Q: What does r2SCAN give for an N vacancy near the Si3N4-on-Si(001) interface after Cl addition to the defect (0.1 Å from interface 1 on the Si side) (remark: one site in one model; the defect moves or rebonds away from this site; includes a wider rearrangement of the stack; not checked against measurements)?
A: The passivation reaction energy ΔE_r (products minus reactants, Cl2 molecules as the atom reservoir, E_F at mid-gap of Si) is -2.54 eV and the passivation energy with HCl, releasing 1/2 H2 (negative if exothermic, Fermi level at Si midgap) is -1.58 eV.

Task: estimate the HISS result for a V_O–Cl complex near the m-HfO2(001)/a-SiO2 interface (interface 1, 0.7 Å deep in the monoclinic HfO2) (remark: one site in one model; the defect moves or rebonds away from this site; not checked against measurements).
Answer: passivation reaction energy (negative if exothermic) exchanging atoms with Cl2 molecules (Fermi level at mid-gap of monoclinic HfO2) -0.60 eV and passivation reaction energy (negative if exothermic) from HCl, releasing 1/2 H2 (Fermi level at mid-gap of monoclinic HfO2) 0.42 eV